DFT results

Compound; Space group; Case; Theory; Remark; Result
ordered Mg₀.₅Zn₀.₅Se; P4̄m2; tungsten at an interstitial site, atomically ordered alloy; DD-RSH-CAM; "a lower state may be missing; this method missed its lab check on levels"; full width at half maximum of the emission band at 300 K for electron capture at charge +3 0.30 eV
normal spinel magnesium aluminate; -; titanium at an interstitial site; hybrid DFT (HSE06); "a lower state may be missing; this method missed its lab check on levels"; PL band width W(300 K) for hole capture by the +2 state 0.85 eV